Q: What does r2SCAN+rVV10 shifted to the HSE06 gap give for Tl5InO4 in C2/m, #12?
A: The calculated absorption threshold measured from the band-gap energy is 0.61 eV, the direct-transition absorption onset at α = 10 × 10⁴ cm⁻¹ is 1.64 eV, the linear absorption coefficient (direct transitions, 589 nm) is 15 per μm and the theoretical maximum power conversion efficiency of a 0.5 μm thick solar cell from direct absorption is 12.8 %.

Task: estimate the r2SCAN+rVV10 result for CsKCaCl4 in I4mm.
Answer: size of the K NMR quadrupolar coupling CQ 1.05 MHz, highest zero-field quadrupole resonance frequency of the K nuclei 0.527 MHz, principal component of the electric field gradient at the calcium site -0.43 ×10²¹ V/m², electric field gradient asymmetry η at the calcium nucleus 0.00, size of the Ca NMR quadrupolar coupling CQ 0.427 MHz and highest zero-field quadrupole resonance frequency of the Ca nuclei 0.091 MHz

Q: What does r2SCAN+rVV10 give for LaIrSi-type BaPtAs?
A: The R at λ = 450 nm is 40 %, the R at λ = 550 nm is 41 %, the R at λ = 633 nm is 39 % and the R at λ = 650 nm is 38 %.

Task: estimate the r2SCAN+rVV10 result for GaZrBr7 in Pc, #7.
Answer: elastic modulus c11 15.1 GPa, elastic modulus c12 3.5 GPa, elastic modulus c13 5.2 GPa, elastic modulus c22 30.1 GPa, elastic modulus c23 4.2 GPa and elastic modulus c33 17.4 GPa

Task: estimate the r2SCAN+rVV10 result for Sc6BiSb2Te3 in C2/m.
Answer: Fermi-level DOS including spin-orbit effects 0.52 per eV per atom

Task: estimate the r2SCAN+rVV10 result for C15H9ClO in P21, #4.
Answer: atomic volume 10.1 Å3/atom

Q: What does r2SCAN+rVV10 give for Ba2AuS3 in Immm?
A: The CIE L* is 49, the CIELAB a* is 5, the colour coordinate b* is -5 and the CIELAB chroma is 7.

Task: estimate the r2SCAN meta-GGA result for Pd4CuSb in Cmmm.
Answer: ε″ (interband, 3 eV) 8.5 and ε″ (interband, 5 eV) 5.9

Q: What does r2SCAN meta-GGA give for Cs2KIrF6 in Fm-3m, #225?
A: The mean Bader charge on cesium atoms is 0.92 e, the mean Bader charge on potassium atoms is 0.89 e, the mean Bader charge on iridium atoms is 1.70 e and the mean Bader charge on fluorine atoms is -0.74 e.

Task: estimate the r2SCAN+rVV10 result for Ba3Pd2Sb3 in Cmcm, #63.
Answer: ε″ (interband, 3 eV) 8.4 and ε″ (interband, 5 eV) 6.7

Task: estimate the r2SCAN+U result for LuCrO4 in I4122, #98.
Answer: bulk modulus 149 GPa

Task: estimate the HSE06 hybrid DFT result for RbMn2Cl5 in Cmcm, #63.
Answer: calculated Eg 5.12 eV

Task: estimate the HSE06 hybrid DFT result for Mn2TaSe6 in C2/m.
Answer: calculated Eg 0.00 eV

Task: estimate the r2SCAN meta-GGA result for TaCr3Pt12 in P4/mmm, #123.
Answer: principal component of the electric field gradient at the tantalum site -3.18 ×10²¹ V/m², electric field gradient asymmetry η at the tantalum nucleus 0.00, size of the Ta NMR quadrupolar coupling CQ 244 MHz and highest zero-field quadrupole resonance frequency of the Ta nuclei 52.2 MHz

Q: What does r2SCAN meta-GGA give for Hg2IrF8 in C2/m?
A: The hole effective mass at 3 degrees from the crystallographic c direction is 4.4 m_0.

Task: estimate the r2SCAN meta-GGA result for MgNbCoIr in F-43m.
Answer: Fermi-level DOS including spin-orbit effects 0.40 per eV per atom and cohesion energy calculated with SO coupling 5.16 eV/atom

Q: What does HSE06 hybrid DFT give for Hg3VO2F6 in C2/m, #12?
A: The calculated Eg is 2.54 eV.

Q: What does r2SCAN meta-GGA give for CsRhMo2O8 in P-3m1, #164?
A: The atomic volume is 18.9 Å3/atom.

Task: estimate the r2SCAN+U shifted to the HSE06 gap result for NaPbCrF6 in P-31c.
Answer: direct-transition absorption onset at α = 1 × 10⁴ cm⁻¹ 5.35 eV, calculated absorption threshold measured from the band-gap energy 0.17 eV, direct-transition absorption onset at α = 10 × 10⁴ cm⁻¹ 6.89 eV, linear absorption coefficient (direct transitions, 589 nm) 0.00 per μm and theoretical maximum power conversion efficiency of a 0.5 μm thick solar cell from direct absorption 0.0 %

Task: estimate the r2SCAN meta-GGA result for CaLaMgAg in F-43m, #216.
Answer: atomic volume 28.6 Å3/atom

Task: estimate the r2SCAN meta-GGA result for LaTiN2 in Pmmn, #59.
Answer: bulk modulus 170 GPa

Q: What does r2SCAN meta-GGA give for WCr4Ir in F-43m, #216?
A: The unscreened plasma frequency is 3.70 eV, the root-mean-square Fermi velocity is 2.56 ×10⁵ m/s and the ρλ is 10.2 ×10⁻¹⁶ Ω m².

Task: estimate the r2SCAN meta-GGA result for Y6Rh5In in Immm, #71.
Answer: 4d orbital population per Y atom (occupied states) 2.0, yttrium 4d band centre (filled states only, Fermi level at zero) -2.39 eV, 4d orbital population per Rh atom (occupied states) 8.4, rhodium 4d band centre (filled states only, Fermi level at zero) -2.37 eV, 5s orbital population per In atom (occupied states) 1.2 and indium 5s band centre (filled states only, Fermi level at zero) -6.12 eV

Task: estimate the r2SCAN meta-GGA result for Sn3P4 in C2/m, #12.
Answer: mean Bader atomic volume of tin 21.1 Å3 and mean Bader atomic volume of phosphorus 24.4 Å3